Simulation summary

According to DFT-PBEsol, Co5Fe4 (space group I4/mmm) has a bulk modulus B_0 of 208 GPa. According to DFT-PBEsol, AlAg2La3 (space group P-3m1) has a bulk modulus B_0 of 55 GPa. According to MACE-MPA-0 (machine-learned potential), Be2SiGeP3Sb (space group P1) has a bulk modulus B_0 of 76 GPa. At the DFT-PBEsol level, K2AcLaTe4 (space group P2/m) shows a bulk modulus B_0 of 26 GPa. At the MACE-MPA-0 (machine-learned potential) level, Co2HfB2 (space group I4/mmm) shows a bulk modulus B_0 of 254 GPa. According to rVV10, SnCaBr4 (space group C2/m) has a bulk modulus B_0 of 18 GPa. At the hybrid DFT (HSE06) level, AgSrGe3 (space group I4mm) shows a bulk modulus B_0 of 62 GPa. At the hybrid DFT (HSE06) level, ZrNiAgAl (space group P-3m1) shows a bulk modulus B_0 of 133 GPa. According to DFT-PBEsol, Hg2SSe (space group I-42d) has a bulk modulus B_0 of 56 GPa. At the PET-OMat-S (machine-learned potential) level, ScAl2CrN (space group P4/mmm) shows a bulk modulus B_0 of 104 GPa. At the hybrid DFT (HSE06) level, LiTiHf (space group P4/nmm) shows a bulk modulus B_0 of 44 GPa. According to DFT-PBEsol, Nb3Ti (space group Immm) has a bulk modulus B_0 of 162 GPa.